Simulation summary

At the DFT-PBEsol level, LaRhIn [P-62m] shows a magnetization M of 0.0 μB per atom.